## Ti at the Σ3 (112) symmetric tilt boundary with a [1-10] tilt axis in fcc aluminum, substituting for Al, 5.12 solute atoms per nm²
r²SCAN results
remark: the solute changed the boundary's structure
min. Ti-Al interatomic distance, d_min: 2.73 Å
shortest titanium-titanium distance: 2.82 Å
Δδ_n (normal expansion, relative to clean GB): -0.27 Å